[LDA on r²SCAN+rVV10 geometries] MFM capacitor at V = 0 (film: Pca21 Hf0.5Zr0.5O2 (001), both electrodes: TiN (111) with Ti termination), 8 cation planes thick, ordered alloy, rock-salt TiN strained to fit the film, abrupt single-domain model, polarization counted from cubic fluorite, with Ti in place of all the outermost cations at its top interface, polarized away from the top interface (remark: not checked against measurements; the film became distorted at an interface; the reference film became distorted at an interface): top-interface CBO shift from the stoichiometric-interface value = 0.43 eV
[PBEsol on r²SCAN+rVV10 geometries] (001)-oriented polar orthorhombic Hf0.5Zr0.5O2 (space group Pca2_1) between short-circuited (110)-oriented tungsten electrodes, 8 cation planes thick, ordered alloy, bcc W strained to fit the film, abrupt single-domain model, polarization counted from cubic fluorite, with Ti in place of all the outermost cations at its top interface, polarized toward the top interface (remark: not checked against measurements): top-interface CBO shift from the stoichiometric-interface value = 0.06 eV
[TASK on r²SCAN+rVV10 geometries] (111)-oriented polar orthorhombic Hf0.5Zr0.5O2 (space group Pca2_1) between short-circuited (0001)-oriented ruthenium electrodes, 6 cation planes thick, ordered alloy, hcp Ru strained to fit the film, abrupt single-domain model, polarization counted from cubic fluorite, with W in place of all the outermost cations and 1 O added for each outermost cation at its top interface, polarized toward the top interface (remark: not checked against measurements; the film became distorted at an interface): top-interface CBO shift from the stoichiometric-interface value = -0.67 eV
[RPBE on r²SCAN+rVV10 geometries] wurtzite Al0.67Sc0.33N(0001) capacitor with short-circuited Al(111) electrodes, 8 cation planes thick, ordered alloy with zigzag chains of the rarer cation, fcc Al strained to fit the film, abrupt single-domain model, with 1 N removed and 1 O added for each outermost cation at its top interface, polarized toward the top interface (remark: not checked against measurements; an electrode reconstructed; carriers spilled into the film in r2SCAN+rVV10, so barriers and fields reflect a pinned band edge, not the interface; an electrode reconstructed in the reference capacitor): top-interface CBO shift from the stoichiometric-interface value = -1.44 eV
[TASK on r²SCAN+rVV10 geometries] a shorted capacitor of polar (Pca21) Hf0.5Zr0.5O2 (001) between Mo(110) electrodes, 8 cation planes thick, ordered alloy, bcc Mo strained to fit the film, abrupt single-domain model, polarization counted from cubic fluorite, with 1 O added for each outermost cation at its top interface, polarized away from the top interface (remark: not checked against measurements): top-interface CBO shift from the stoichiometric-interface value = 0.42 eV